First-principles data

Calculations on tungstic oxide (WO$_3$) [P4/nmm] with HSE06 (remark: doubtful) yield a m$_h$* (harmonic average over directions) of 1.532 m_0.